Calculated properties

CHGNet 0.3.0 (machine-learned potential) predicts that GaMnLa₂O₆ (R-3) (remark: doubtful: the cell and its end members may not have kept one structure) has an energy of mixing from LaGaO3 and LaMnO3 in the R-3c structure of 10.64 meV/atom.

HSE06 hybrid DFT predicts that the (010) facet of ZrInAgTe₃ (P2₁/m) (8.2 Å film) has an electron affinity of 4.1 eV.

GGA-PBEsol predicts that Sr₅N₂S₂ (C2/m) has a bulk modulus of 53 GPa.

r²SCAN+rVV10 predicts that the (010) surface of ZrTiN (C2/m) (7.9 Å film) has a work function of 3.2 eV.